DFT results

| Compound | Space group | System | measured | Theory | Result |
|---|---|---|---|---|---|
| UOs₃B₂ | P6/mmm, hexagonal | iridium incorporated on the osmium sublattice (Ir_Os), with 16.7% iridium | - | DFT (PBEsol) | a 5.530 Å; c-axis length 2.938 Å; average distance from the dopant site to its 4 nearest neighbors 2.176 Å; per-atom volume change ΔV/V0 0.135 % |
| rutile CrO₂ | - | - | a = 4.41, c = 2.91 Å (tetragonal), density 4.89 g/cm³ (rutile, X-ray density) | r2SCAN meta-GGA | a 4.418 Å; c-axis length 2.919 Å; mass density 4.896 g/cc; average distance from each atom to its closest neighbor 1.892 Å; minimum distance between any two atoms 1.892 Å |
| SrGa₂Se₂Te₂ | Cccm, orthorhombic | - | - | r2SCAN meta-GGA | a 6.570 Å; unit-cell edge length b 11.37 Å; c-axis length 11.53 Å |
| Mo₂FeB₂ | P4/mbm, tetragonal | aluminum incorporated on the boron sublattice (Al_B), site fraction 1/12 | - | r2SCAN meta-GGA | a 5.830 Å; c-axis length 3.172 Å; average distance from the dopant site to its nearest neighbor 2.083 Å; per-atom volume change ΔV/V0 3.192 % |